compound & space group & method & volume [Å³/atom] \\
\hline
Co3B4 & Immm & r²SCAN & 7.6 \\
Ca$_2$SrGeI$_2$ & No. 12 & r2SCAN+rVV10 & 35.1 \\
SnHfS$_3$ & No. 62 & r2SCAN+rVV10 & 29.2 \\
Pd$_4$La$_3$Ge$_4$ & No. 71 & r2SCAN+rVV10 & 21.1 \\